[GGA-PBEsol] Ti3Fe8Al [P3m1]: electronic DOS in a window of about ±0.4 eV centered on the Fermi energy = 1.177 states/eV per atom, electron spin polarization in an energy window around EF = -6.46 %, largest local spin magnetic moment μ_spin = 1.167 μ_B
[SevenNet-l3i5 (machine-learned potential)] Y2Zr2O7 [Fd-3m], +3.6% uniaxial strain along [001]: energy relative to the unstrained structure = 13.47 meV/atom, σ (uniaxial, tension positive) = 8.984 GPa
[HSE06] lithium aluminum disulfide [R3m]: crystal density = 2.378 g/cc, mean nearest-neighbour (NN) spacing = 2.388 Å, length of lattice vector a = 3.506 Å, lattice parameter c = 19.28 Å, average distance from the Li site to its 4 nearest neighbors = 2.436 Å
[MACE-MPA-0+D3(BJ) (machine-learned potential)] Ge2S3Se [Cm]: lowest zone-center optical phonon frequency (negative if imaginary) = 63.08 1/cm
[HSE06] Au5Al [P4/mmm] (remark: doubtful: it relaxed to a cell whose proportions differ from the given one's by over 8%): electronic DOS in a window of about ±0.2 eV centered on the Fermi energy = 0.229 states/eV per atom
[CHGNet 0.3.0 (machine-learned potential)] CaMn2NbO6 [P1]: compression modulus = 99 GPa
[SCAN] AgAlSnSe4 [I-4]: calculated Eg^dir = 1.537 eV
[PET-OMat-S (machine-learned potential)] Ni3PdPt4Bi8 [P-3m1]: cell volume per atom = 22.1 A^3/atom
[PET-OMAD-S (machine-learned potential)] CaIn2GeCl6 [R3]: single-crystal elastic constant C44 = 12.82 GPa, νH = 0.340, vL (polycrystal) = 3.263 km s⁻¹, aggregate shear-wave velocity VS = 1.608 km s⁻¹, elastic Debye temperature θD = 176.4 K
[r²SCAN] MnAl2 [P4/mmm], fixed MnGa2 cell (remark: doubtful): single-crystal elastic constant C33 = 329.8 GPa
[GGA-PBEsol] C38-type manganese aluminum germanide: electronic DOS in a window of about ±0.2 eV centered on the Fermi energy = 0.570 states/eV per atom, electron spin polarization in an energy window around EF = -45.94 %, largest local spin magnetic moment μ_spin = 1.803 μ_B [experiment: ordered moment = 1.7 μB (Cu2Sb type, for Mn, M(I) site)]
[OFR2] TiSiP [P4/nmm], +1% axial strain in the [110] direction: electronic DOS in a window of about ±0.2 eV centered on the Fermi energy = 0.358 states/eV per atom